Te in Pm-3m, (001) surface, 9.6 Å film / PBE / surface formation energy 0.15 J m-2
GeSiO4 in P21/c, (010) surface, 4.4 Å film / r2SCAN / EA 5.11 eV
Cu2S in P43212, (001) surface, 7.8 Å film / PBEsol+D3(BJ) / ionization energy 4.72 eV
Mn2P2SeS5, sheet / PBE (remark: not the ground state) / largest atomic spin magnetic moment 4.056 Bohr magnetons
PbSn2O3 (010) in P21/m, 5.9 Å film / PBEsol / theoretical minimum direct energy gap 1.412 eV
Ti4Al3Si4Ge in C2 / SCAN (remark: doubtful: it includes the strain energy of another functional's geometry) / ΔH_mix relative to TiSiGe (Fdd2) and TiAlSi (Fdd2) -13.69 meV/atom
Bi2S3, Br substituting for S (3-fold site) in a sheet, 1 in 18 / r2SCAN / cell parameter a 4.071 Å / unit-cell parameter b 9.490 Å / z_max − z_min of the atomic positions 6.138 Å / mean dopant–neighbour distance over the 3 closest atoms 3.086 Å / relative variation of the area per atom 3.068 %
CuSn4 in Ccce / PBEsol / volume per atom 23.2 Å^3/atom